Computed values

Task: estimate the r2SCAN+rVV10 result for In2O(PO4) (P-1).
Answer: LTC in the direction of easiest heat flow at 300 K from the phonon Boltzmann equation at the r2SCAN level 5.47 W/m·K

Task: estimate the r2SCAN result for Ra3ZnO4 (R-3c).
Answer: LTC in the direction of easiest heat flow at 300 K from the phonon Boltzmann equation at the r2SCAN level 1.55 W/m·K

Q: What does r2SCAN give for Lu3AlO6 (R-3)?
A: The LTC in the direction of easiest heat flow at 300 K from the phonon Boltzmann equation at the r2SCAN level is 11.95 W/m·K.

Task: estimate the r2SCAN result for lakargiite (calcium zirconate).
Answer: LTC in the direction of easiest heat flow at 300 K from the phonon Boltzmann equation at the r2SCAN level 4.52 W/m·K

Task: estimate the r2SCAN result for CuIn5Se8 (P-42m).
Answer: LTC in the direction of easiest heat flow at 300 K from the phonon Boltzmann equation at the r2SCAN level 3.72 W/m·K

Task: estimate the r2SCAN result for Sr3Ge2O7 (I4/mmm) (temperature: 300).
Answer: LTC in the direction of easiest heat flow at 300 K from the phonon Boltzmann equation at the r2SCAN level 9.11 W/m·K, isotope-pure κ_ph at T = 300 K, averaged over directions (BTE, r2SCAN) 7.84 W/m·K, 4-phonon to total scattering rate ratio for heat-carrying modes (phonon BTE, r2SCAN, 300 K) 5.9 %, Λ_50 at 300 K (phonon BTE, r2SCAN) 31.4 nm, κ_lat along the a axis at 300 K from the phonon Boltzmann equation in r2SCAN 9.11 W/m·K and phonon thermal conductivity along b at 300 K from r²SCAN Boltzmann transport calculations 9.11 W/m·K

Q: What does r2SCAN give for MgGa2SiN4 (I-42m)?
A: The LTC in the direction of easiest heat flow at 300 K from the phonon Boltzmann equation at the r2SCAN level is 89.00 W/m·K and the r2SCAN gain in phonon thermal conductivity at 300 K with all elements monoisotopic is 6.9 %.

Task: estimate the r2SCAN result for MgPtAu2O4 (P2/m).
Answer: LTC in the direction of easiest heat flow at 300 K from the phonon Boltzmann equation at the r2SCAN level 32.63 W/m·K